Calculated properties

r2SCAN predicts that C6K2N6Pt (space group P-31m, trigonal) has a conduction-band effective mass of 4.42 m_e. rev-vdW-DF2 predicts that Hg2O4S (space group P2/c, monoclinic) has a conduction-band effective mass of 0.37 m_e. r2SCAN predicts that HfS3Se3Zr2 (space group R3, rhombohedral) has a conduction-band effective mass of 0.61 m_e. PBEsol predicts that K2HgSe2 (space group C2/m) has a conduction-band effective mass of 0.36 m_e. rSCAN gives Ge4Se3Te (space group Pm, monoclinic) (ε_[010] = -1.6%, uniaxial) (remark: doubtful) a conduction-band effective mass of 0.28 m_e. r2SCAN gives BaSrSbI (space group R3m) a conduction-band effective mass of 0.42 m_e. r2SCAN+rVV10 predicts that α-GeSe (space group Pnma, orthorhombic) has a conduction-band effective mass of 0.25 m_e. optB88-vdW gives K2TaNbO6 (space group Cm) (+2% uniaxial strain along [001]) (remark: doubtful) a conduction-band effective mass of 0.60 m_e.